First-principles data

Formula	Symmetry	Functional	Remark	Result	lab value
P63/mmc Be(0001) on P42/mnm GeO2(100)	-	r2SCAN+rVV10	-	shortest distance across 1.52 Å; interface dipole -0.191 eV	-
ScB2 (10-11) [P6/mmm]/GaAsO4 (01-12) [P3121] contact	-	r2SCAN+rVV10 with HSE06 band edges	this method failed a lab check: a barrier's change between two metals on one substrate	electron barrier 0.923 eV; hole barrier 4.39 eV	-
Ta(110) on SrF2(111) (fluorite structure)	-	r2SCAN+rVV10 with HSE06 band edges	-	electron barrier 2.36 eV	-
Fe on a-Al2O3	-	r2SCAN	a learned potential made the glass	work function of the parted electrode 4.02 eV; unrelaxed work of separation 2.07 J/m²	-
PbSe (100) [Fm-3m]/RuSe2 (100) [Pa-3] interface	-	r2SCAN+rVV10 with HSE06 band edges	-	valence offset (film less substrate) 0.557 eV; conduction offset (film less substrate) -0.359 eV	-
P63/mmc Ti(0001) on I4/m Ba2CaWO6(101)	-	r2SCAN+rVV10	-	shortest distance across 1.95 Å; interface dipole 4.59 eV	-
Ti (10-11) [P63/mmc]/Ge (100) [Fd-3m] contact	-	r2SCAN+rVV10 with HSE06 band edges	this method failed a lab check: a barrier's change between two metals on one substrate	electron barrier 0.461 eV; hole barrier 0.210 eV	Ti on Ge: Schottky barrier for electrons = 0.56 eV (n-type)
LaScO3–CaZrxTi1−xO3 (x = 0.75) heterointerface, pseudomorphic on CaZr0.75Ti0.25O3(001)	-	a dielectric-dependent hybrid + SOC	-	hole barrier from the first layer into the second 0.368 eV; computed first layer's gap 6.21 eV; computed second layer's gap 4.99 eV	-
Ti (0001)/SrF2 (110) interface	-	r2SCAN+rVV10	this method failed a lab check: a work of adhesion's change between two substrates	work of separation 0.960 J/m²; work of adhesion (at most twice the metal's surface energy) 0.958 J/m²; contact angle 127 degrees	-
Hf3AlN (010) [Cmcm]/K2O (110) [Fm-3m] contact	-	r2SCAN+rVV10 with HSE06 band edges	this method failed a lab check: a barrier's change between two metals on one substrate	electron barrier 0.390 eV; hole barrier 2.83 eV	-
Be2Sn2SbP3	C2, No. 5	HSE06	-	computed least direct gap 1.14 eV; computed band gap with spin-orbit coupling 0.93 eV	-
film of Tl (10-11) [P63/mmc] on Sr (10-10) [P63/mmc]	-	r2SCAN+rVV10	-	work of separation 1.26 J/m²; shortest distance across 3.26 Å; contact potential 0.998 eV	-